a-C:H (36 at.% H, C96H54), reaction C=C + H2O → C(OH)-CH of one molecule with one C=C bond, at one 1.35 Å bond picked for a low transition state, with the attacked C bonded to 3 C, and the double bond's other C to 3 C at angles of 109° and 115° to the bond, with the molecule beside it, before it reacts; r2SCAN+rVV10 (remark: the glass is a bond-switching model); distance from the attacked C to the double bond's other C 1.36 Å; distance from the attacked C to the molecule's O 2.97 Å; distance from the molecule's O to the transferred H 0.98 Å; distance from the double bond's other C to the transferred H 2.09 Å